Compound, Case, Method, Remark, Initial-state indium 1s core-electron binding energy minus its mean value in the film without defects [eV], Initial-state chemical shift of the In 1s XPS binding energy from the same atom's defect-free value [eV]
amorphous In-Ga oxide (In:Ga = 1:2), "In atom (bonded to 6 O; 3.91 Å from the defect) at an O vacancy holding two H (charge +2; as one H on metal and a hydroxyl; the missing O was bonded to 2 In and 1 Ga; nearest metals Ga at 1.9 Å, In at 2.7 Å, Ga at 3.0 Å, Ga at 3.2 Å and In at 3.4 Å)", DFT-r2SCAN, "not checked against measurements; a learned potential made the glass; without the cell's charged background, about 0.2 eV higher per unit of positive charge; with the core hole its sign may differ", -0.34, 0.02
amorphous In-Ga oxide (In:Ga = 2:1), "In atom (bonded to 5 O and 1 H; to 6 O without the defect; 2.17 Å from the defect) at an O vacancy holding one H (charge +1; as H on metal; the missing O was bonded to 4 In; nearest metals In at 2.2 Å, In at 2.2 Å, In at 2.4 Å, In at 2.6 Å and In at 3.6 Å)", DFT-r2SCAN, "not checked against measurements; a learned potential made the glass; without the cell's charged background, about 0.2 eV higher per unit of positive charge; with the core hole its sign may differ", 0.09, 0.52